tetragonal TiMnRuGe (#119) was studied in r2SCAN+SOC, where its Mn orbital moment for magnetization along the c axis equals 0.025 Bohr magnetons and its Mn orbital magnetic moment (spin quantization axis along a) equals 0.018 Bohr magnetons. Within r2SCAN+SOC, tetragonal MnIr4 (#87) is found to have a Mn orbital magnetic moment (spin quantization axis along a) of 0.084 Bohr magnetons. Fe5Co6Ir (Cmmm) was studied in r2SCAN+SOC, where its Ir orbital magnetic moment (spin quantization axis along a) equals 0.188 Bohr magnetons and its Ir orbital moment for magnetization along the c axis equals 0.179 Bohr magnetons. Within r2SCAN+SOC, orthorhombic Ba2MnS3 (#63) is found to have a Mn orbital magnetic moment (spin quantization axis along [140]) of 0.007 Bohr magnetons and a Mn orbital moment for magnetization along the c axis of 0.005 Bohr magnetons. Within r2SCAN+SOC, orthorhombic LaHfCo10 (#47) is found to have a La orbital magnetic moment (spin quantization axis along a) of -0.021 Bohr magnetons, a Hf orbital magnetic moment (spin quantization axis along a) of -0.040 Bohr magnetons, a La orbital moment for magnetization along the b axis of -0.021 Bohr magnetons and a Hf orbital moment for magnetization along the b axis of -0.038 Bohr magnetons. Within r2SCAN+SOC, tetragonal Mo2CrSi (#131) is found to have a Cr orbital moment for magnetization along the c axis of 0.002 Bohr magnetons and a Cr orbital magnetic moment (spin quantization axis along a) of -0.001 Bohr magnetons. Within r2SCAN+SOC, tetragonal MnRh4CuIn2 (#123) is found to have a Mn orbital moment for magnetization along the b axis of 0.022 Bohr magnetons and a Mn orbital moment for magnetization along the c axis of 0.025 Bohr magnetons. Within r2SCAN+SOC, cubic Laves phase LaRu2 is found to have a La orbital magnetic moment (spin quantization axis along [1 −1 −1]) of -0.004 Bohr magnetons, a Ru orbital magnetic moment (spin quantization axis along [1 −1 −1]) of 0.047 Bohr magnetons and a Ru orbital magnetic moment (spin quantization axis along [110]) of 0.049 Bohr magnetons. Within r2SCAN+SOC, monoclinic MnCoSi2 (#4) is found to have a Mn orbital moment for magnetization along [1 0 0.83] of 0.029 Bohr magnetons, a Co orbital moment for magnetization along [1 0 0.83] of 0.022 Bohr magnetons and a Mn orbital moment for magnetization along the b axis of 0.017 Bohr magnetons. Within r2SCAN+SOC, orthorhombic Ni5Pd (#65) is found to have a Pd orbital magnetic moment (spin quantization axis along a) of 0.024 Bohr magnetons and a Pd orbital moment for magnetization along the c axis of 0.025 Bohr magnetons. CrCoRh6 (P4/mmm) was studied in r2SCAN+SOC, where its Cr orbital moment for magnetization along the c axis equals 0.012 Bohr magnetons and its Cr orbital magnetic moment (spin quantization axis along a) equals 0.012 Bohr magnetons. Within r2SCAN+SOC, Sc3MnRh4 (R-3m) is found to have a Mn orbital moment for magnetization along the c axis of 0.013 Bohr magnetons and a Mn orbital magnetic moment (spin quantization axis along a) of 0.012 Bohr magnetons. Within r2SCAN+SOC, tetragonal Ta2MnRh (#123) is found to have a Mn orbital moment for magnetization along the c axis of -0.014 Bohr magnetons, a Ta orbital magnetic moment (spin quantization axis along a) of -0.001 Bohr magnetons and a Rh orbital magnetic moment (spin quantization axis along a) of 0.009 Bohr magnetons. Within r2SCAN+SOC, tetragonal Mn2PdPt9 (#123) is found to have a Mn orbital moment for magnetization along the c axis of 0.031 Bohr magnetons and a Mn orbital magnetic moment (spin quantization axis along a) of 0.034 Bohr magnetons. orthorhombic BaCuMnTe3 (#63) was studied in r2SCAN+SOC, where its Ba orbital moment for magnetization along the c axis equals 0.003 Bohr magnetons, its Ba orbital moment for magnetization along the b axis equals -0.001 Bohr magnetons and its Mn orbital moment for magnetization along the b axis equals 0.039 Bohr magnetons. hexagonal Zr2Co3Cu (#194) was studied in r2SCAN+SOC, where its Zr orbital moment for magnetization along the c axis equals -0.011 Bohr magnetons and its Zr orbital magnetic moment (spin quantization axis along a) equals -0.020 Bohr magnetons. orthorhombic V4Mn3Co (#47) was studied in r2SCAN+SOC, where its Co orbital moment for magnetization along the b axis equals 0.027 Bohr magnetons. Within r2SCAN+SOC, FeCo2Al8 (Immm) is found to have a Fe orbital moment for magnetization along the b axis of 0.023 Bohr magnetons and a Fe orbital moment for magnetization along [1 0 −0.47] of 0.029 Bohr magnetons. Within r2SCAN+SOC, FeCo3 (P4/mmm) is found to have a Fe orbital moment for magnetization along the c axis of 0.055 Bohr magnetons and a Fe orbital magnetic moment (spin quantization axis along a) of 0.060 Bohr magnetons. rhombohedral LaMn12C6 (#166) was studied in r2SCAN+SOC, where its La orbital moment for magnetization along the c axis equals 0.003 Bohr magnetons and its La orbital magnetic moment (spin quantization axis along a) equals -0.006 Bohr magnetons. tetragonal Fe4Ge (#87) was studied in r2SCAN+SOC, where its Fe orbital moment for magnetization along the c axis equals 0.068 Bohr magnetons and its Fe orbital magnetic moment (spin quantization axis along a) equals 0.058 Bohr magnetons. Within r2SCAN+SOC, tetragonal Tl2MnSnTe4 (#121) is found to have a Mn orbital moment for magnetization along the c axis of 0.026 Bohr magnetons and a Mn orbital magnetic moment (spin quantization axis along a) of 0.028 Bohr magnetons. tetragonal MnCuAl2 (#123) was studied in r2SCAN+SOC, where its Mn orbital moment for magnetization along the c axis equals 0.015 Bohr magnetons and its Mn orbital magnetic moment (spin quantization axis along a) equals 0.016 Bohr magnetons. TiMo3Fe8 (P3m1) was studied in r2SCAN+SOC, where its Ti orbital magnetic moment (spin quantization axis along a) equals -0.013 Bohr magnetons. Within r2SCAN+SOC, tetragonal CrCoRu2 (#123) is found to have a Cr orbital moment for magnetization along the c axis of 0.003 Bohr magnetons, a Ru orbital moment for magnetization along the c axis of 0.048 Bohr magnetons and a Ru orbital magnetic moment (spin quantization axis along a) of 0.042 Bohr magnetons. Within r2SCAN+SOC, Fe2GaAl (I4/mmm) is found to have a Fe orbital moment for magnetization along the c axis of 0.056 Bohr magnetons and a Fe orbital magnetic moment (spin quantization axis along a) of 0.059 Bohr magnetons. Within r2SCAN+SOC, hexagonal MnIrGe (#189) is found to have a Mn orbital moment for magnetization along the c axis of 0.045 Bohr magnetons. Within r2SCAN+SOC, rhombohedral Zr2Ta3Fe (#166) is found to have a Zr orbital moment for magnetization along the c axis of -0.022 Bohr magnetons, a Fe orbital moment for magnetization along the c axis of 0.027 Bohr magnetons and a Zr orbital magnetic moment (spin quantization axis along a) of -0.017 Bohr magnetons. Within r2SCAN+SOC, tetragonal Li6CrI8 (#139) is found to have a Cr orbital magnetic moment (spin quantization axis along a) of 0.021 Bohr magnetons. Within r2SCAN+SOC, monoclinic Fe2Pt8Ag (#12) is found to have a Fe orbital moment for magnetization along the b axis of 0.063 Bohr magnetons, an Ag orbital moment for magnetization along the b axis of -0.007 Bohr magnetons, a Fe orbital moment for magnetization along [−0.04 0 1] of 0.071 Bohr magnetons and an Ag orbital moment for magnetization along [−0.04 0 1] of -0.004 Bohr magnetons. orthorhombic Ca2FeAlO5 (C4AF) (#62) was studied in r2SCAN+SOC, where its Fe orbital magnetic moment (spin quantization axis along a) equals 0.017 Bohr magnetons and its Fe orbital moment for magnetization along the b axis equals 0.016 Bohr magnetons. CrTaO4 (P21/c) was studied in r2SCAN+SOC, where its Cr orbital moment for magnetization along [0.11 0 1] equals -0.029 Bohr magnetons.